Computed values

When Pt2In3Al (Cmmm) (-4.5% biaxial strain in the (001) plane) is calculated with PBEsol, the lattice parameter a is 8.459 Å, the unit cell dimension b is 11.97 Å, the c lattice constant is 4.631 Å, the calculated density is 10.78 g/cm3, the ⟨dNN⟩ is 2.593 Å and the shortest Pt nearest-neighbour distance is 2.504 Å.

We ran PET-OMat-S (machine-learned potential) on HfZrNbN3 (No. 164) (P-3m1 order with 33% unlike pairs) and found that its speed of sound (shear waves, polycrystal) is 3.581 km s⁻¹ and its Debye temperature (elastic) is 525.5 K.

We ran r2SCAN on CdZnO2 (No. 156) (remark: doubtful: the gap is so narrow that the bands may be crossed or inverted) and found that its calculated lowest direct band-gap energy E_dir is 0.030 eV.

We ran PBE on an ultrathin sheet of SnMoSe4 (+0.8% uniaxial strain in its plane, at right angles to a shortest lattice vector) and found that its density of electronic states g(E) within roughly 0.2 eV on either side of the Fermi level is 0.340 states/eV per atom and its σ2D (uniaxial, tensile positive) is 0.402 N/m.

We ran r2SCAN+SOC on La3Ta2N3O4 (No. 119) and found that its density of electronic states g(E) within roughly 0.4 eV on either side of the Fermi level is 0.254 states/eV per atom.

We ran LAK on In6N5P (P3m1) (-0.8% biaxial strain in the (0001) plane) and found that its calculated VBM–CBM gap is 0.00 eV.

We ran r2SCAN on carbon (No. 227) (+3.6% shear strain between [110] and [001]) and found that its strain energy is 13.48 meV/atom and its shearing stress is 21.18 GPa.

When δ1-molybdenum mononitride is calculated with PBEsol, the ΔHf is -0.54 eV atom⁻¹. Experimentally, MoN (phase not stated) has a formation enthalpy of -70 kJ/mol.

When theta-tantalum nitride (No. 187) (-2% biaxial strain in the (0001) plane) is calculated with PBEsol, the relative change in the (0001) interplanar spacing is 0.802 %.

When HfZrV2O8 (No. 89) is calculated with PBEsol, the ΔHf is -2.97 eV atom⁻¹.

When SnGeS2 (No. 123) is calculated with r2SCAN, the lattice parameter a is 3.973 Å, the c lattice constant is 5.616 Å, the calculated density is 4.784 g/cm3 and the ⟨dNN⟩ is 2.808 Å.

When Fe2InO4 (No. 166) (+3% biaxial strain in the (0001) plane) is calculated with PBEsol, the average volume per atom is 12.2 A^3/atom.

When TiReS3Se (No. 156) is calculated with r2SCAN+rVV10 (remark: doubtful: it includes the strain energy of another functional's geometry), the ΔHf is -0.84 eV atom⁻¹.

When CdTeMoO6 (No. 113) (+1.2% biaxial strain in the (001) plane) is calculated with PBE+D3(BJ), the total (electronic + ionic) dielectric constant is 30.1.

We ran GW (G0W0 from PBE) on Cu2O (Pn-3m) (+0.75% biaxial strain in the (001) plane) and found that its calculated VBM–CBM gap is 1.11 eV. Experiment gives unstrained Cu2O (Pn-3m) a band gap of 2.02 eV.

We ran PBE on CoNiCu2 (No. 25) (+2% uniaxial strain along [100]) and found that its lattice parameter a is 2.565 Å, its unit cell dimension b is 3.498 Å, its c lattice constant is 10.19 Å, its calculated density is 8.889 g/cm3, its ⟨dNN⟩ is 2.485 Å and its shortest Cu nearest-neighbour distance is 2.508 Å.